First-principles data

compound; space group; theory; result
trigonal CsNpVCl6; #149; r2SCAN+U; "mean Bader effective charge QB of Cs 0.91 e; mean Bader effective charge QB of Np 2.11 e; mean Bader effective charge QB of V 1.46 e; mean Bader effective charge QB of Cl -0.75 e"
Cs6SBr4; R-3c; r2SCAN+rVV10; "mean Bader effective charge QB of Cs 0.80 e; mean Bader effective charge QB of S -1.43 e; mean Bader effective charge QB of Br -0.84 e"